Computed values

cubic RuTi in No. 221, vacancy-mediated migration of Sn, substitutional on the Ru site, paired with V_Ru
functional: PBEsol on r²SCAN geometries
remark: not checked against measurements; a structure wasn't relaxed in its final electronic state; an upper bound; activation energies built on it missed their lab check
migration barrier (in all three dimensions): 4.11 eV
top of the highest hop in which the guest moves (above the lowest guest-vacancy pair): 1.37 eV

amorphous indium gallium zinc oxide with an atomic ratio of In:Ga:Zn = 5:1:6, O atom (bonded to 2 In and 1 Zn; 3.00 Å from the defect) at interstitial H (charge -1; as a hydroxyl; nearest metals Zn at 2.6 Å, In at 2.7 Å, Ga at 2.8 Å, Zn at 2.8 Å and In at 2.8 Å)
functional: HSE06 on r²SCAN geometries
remark: such values missed their lab check; a learned potential made the glass; it may ionize in a larger cell; metals trap two of the electrons, and in HSE06 such forms are almost never as stable as charge +1
quadrupole coupling C_Q of ¹⁷O: 3.21 MHz